{"compound": "Zr3Co4Ge4", "space_group": "Immm", "method": "DFT-PBEsol", "formation enthalpy [eV/atom]": -0.7}
{"compound": "La2PdPtGa4Al8", "space_group": "I4/mmm, #139", "method": "DFT-PBEsol", "formation enthalpy [eV/atom]": -0.7}
{"compound": "Pd10Au2InBi3", "space_group": "Pmmm, #47", "method": "DFT-r2SCAN", "formation enthalpy [eV/atom]": -0.2}
{"compound": "WRu3CoSi5", "space_group": "P4mm, #99", "method": "DFT-PBEsol", "formation enthalpy [eV/atom]": -0.5}